Q: What does MN15-L give for GeS4Se4Sn3 in P222, No. 16?
A: The computed bandgap is 2.0 eV.

Q: What does AM05 give for F5GaNa2 in C2/m, No. 12?
A: The computed bandgap is 5.5 eV.

Q: What does HISS give for a (11-20)-oriented surface of AlHfNiPd in P-6m2, No. 187 (t_film = 6.2 Å)?
A: The computed bandgap is 0.0 eV.

Task: estimate the WC result for a slab cut parallel to the (110) plane of CuTaZn2 (thickness of about 8 Å, with substitution of the outermost Cu by Au).
Answer: computed bandgap 0.0 eV

Q: What does DFT-HSE06 give for a (110)-oriented surface of IrMn3Si in P213, No. 198 (t_film = 8.8 Å)?
A: The computed bandgap is 0.0 eV.

Task: estimate the LDA (VWN) result for AgCuSn8 in C222, No. 21.
Answer: computed bandgap 0.0 eV

Q: What does WC give for the (10-10) surface of Ti3Pd4In2 in P-3m1 (15.4 Å film)?
A: The computed bandgap is 0.0 eV.

Q: What does DFT-HSE06 give for a slab cut parallel to the (100) plane of Pd2SnTi (t_film ≈ 8 Å, surface ∥ parent {110}_tet, Pt replacing the outermost Pd)?
A: The computed bandgap is 0.0 eV.

Q: What does r2SCAN+rVV10 give for BrRhTe in P21/m, No. 11?
A: The computed bandgap is 0.4 eV.

Q: What does DFT-r2SCAN give for the (100) surface of LaS2 in Pnma (8.0 Å film) (remark: doubtful: the cells may differ in a second way, such as a distortion that only some of them made, so their differences needn't come from the stated change)?
A: The computed bandgap is 2.0 eV.

Task: estimate the DFT-HSE06 result for Be2MgP2 in P-3m1, No. 164.
Answer: computed bandgap 1.3 eV

Task: estimate the HISS result for a (101)-oriented surface of AlCo2Cu2 in I4/mmm, No. 139 (t_film = 8.2 Å).
Answer: computed bandgap 0.0 eV